Crystal	Space group	Method	Remark	Computed band gap [eV]	measured
Ga4Pt3RhLa2	P-4m2	r²SCAN	-	0.00	-
SrGe2P2	R-3m	HSE	-	0.05	-
ZnRu2B	Cmcm	r²SCAN	-	0.00	-
NbTa2	I4/mmm	r²SCAN	-	0.00	-
Ti5Sb8	I4122	r²SCAN	-	0.00	-
GdRhIn	P-62m	r²SCAN	-	0.00	-
RhNi3Li2O8	C2/m	HSE	-	1.19	-
Ca3SbBO3	P63/mmc	HSE	-	2.89	-
CrAl2	Pnma	HSE	-	0.00	-
SnZrNiS3	Cmcm	r²SCAN+rVV10	-	0.00	-
TcPaFeO6	P-31c	HSE	-	2.35	-
GaPtAgO4	Imma	HSE	-	2.16	-
Ni4O9P2	P-1	r²SCAN+U	-	3.10	-
AgZn3C4O12	C2	HSE	-	1.28	-
MoTiNiO6	P42nm	HSE	-	2.63	-
Y4CS3	Cmmm	HSE	-	0.00	-
TmTl3Sb2Se6	C2/m	HSE	4f levels left out	1.06	-
Ce2CaRb3Se6	C2/m	r²SCAN+rVV10	-	0.00	-
GaBiBa2O6	Fm-3m	HSE	-	0.31	-
rubidium hexafluorosilicate	Fm-3m	HSE	-	9.58	-
GaNiSc4	C2/c	r²SCAN	-	0.00	-
MnTi2Ge2	P4/mbm	r²SCAN	-	0.00	-
Pt2Pd4Mn	P1	r²SCAN	-	0.00	-
AgCaSi2	Cmcm	r²SCAN	-	0.00	-
LiBaMnO3	Cmcm	HSE	-	3.13	-
BiAcTl2S4	P2/m	HSE	-	1.28	-
ZnMnF4	P21/c	HSE	-	4.48	-
C16H12CdO5	P2/c	HSE	-	2.52	-
ordered Zr0.5Ti0.5N	P4/mmm	HSE	-	0.00	-
Pb3Yb5	P63/mcm	r²SCAN	-	0.00	-
Ni2InSbO6	R3	GW (G₀W₀@r²SCAN)	-	2.41	-
type-V clathrate silicon	-	HSE	-	1.98	Si (cubic, Fd-3m): band gap 1.12 eV (298 K)